Within LAK on r²SCAN geometries, the 24 Ga atoms in a-InGaZnO4 (cooling rate 3 K/ps) (defect-free, quenched sample 4) (remark: such values missed their lab check; a learned potential made the glass) is found to have a mean size of the quadrupole coupling C_Q of ⁷¹Ga (over all) of 16.2 MHz, a mean size of the quadrupole coupling C_Q of ⁷¹Ga (over the 17 bonded to 4 O) of 17.0 MHz and a mean size of the quadrupole coupling C_Q of ⁷¹Ga (over the 7 bonded to 5 O) of 14.5 MHz.